First-principles data

Task: estimate the transition-state theory on r²SCAN+rVV10 result for a single N adatom on Ir(111) (remark: this method missed its lab check on barriers).
Answer: per-path rate constant for hopping in the lowest-barrier direction at 25 °C 4.8 s⁻¹, per-path rate constant for hopping in the lowest-barrier direction at 100 °C 1500 s⁻¹, per-path rate constant for hopping in the lowest-barrier direction at 250 °C 980000 s⁻¹ and per-path rate constant for hopping in the lowest-barrier direction at 400 °C 3.7e+07 s⁻¹

Task: estimate the transition-state theory on r²SCAN+rVV10 result for an adsorbed Mo monomer on fully Cl-capped Si(111) (one Cl per topmost Si) (remark: this method missed its lab check on barriers; the search for paths was incomplete; a lower route may have been missed; a saddle lies slightly off the traced path; it has partly or wholly broken a bond of the surface; assumes that the spin changes freely along the path).
Answer: per-path rate constant for hopping in the lowest-barrier direction at 25 °C 0.49 s⁻¹, per-path rate constant for hopping in the lowest-barrier direction at 100 °C 220 s⁻¹, per-path rate constant for hopping in the lowest-barrier direction at 250 °C 240000 s⁻¹ and per-path rate constant for hopping in the lowest-barrier direction at 400 °C 1.2e+07 s⁻¹

Q: What does transition-state theory on PBEsol with r²SCAN+rVV10's prefactor give for a single W adatom on W(110) with Ni in a quarter of its top layer (remark: not checked against measurements; the added element's arrangement is assumed)?
A: The per-path rate constant for hopping in the lowest-barrier direction at 25 °C is 2.6e-14 s⁻¹, the per-path rate constant for hopping in the lowest-barrier direction at 100 °C is 4.4e-09 s⁻¹, the per-path rate constant for hopping in the lowest-barrier direction at 250 °C is 0.0040 s⁻¹ and the per-path rate constant for hopping in the lowest-barrier direction at 400 °C is 8.1 s⁻¹.

Q: What does transition-state theory on r²SCAN+rVV10 give for a single Sb adatom on Cu(100) (remark: this method missed its lab check on barriers)?
A: The per-path rate constant for hopping in the lowest-barrier direction at 25 °C is 4.8 s⁻¹, the per-path rate constant for hopping in the lowest-barrier direction at 100 °C is 1100 s⁻¹, the per-path rate constant for hopping in the lowest-barrier direction at 250 °C is 530000 s⁻¹ and the per-path rate constant for hopping in the lowest-barrier direction at 400 °C is 1.6e+07 s⁻¹.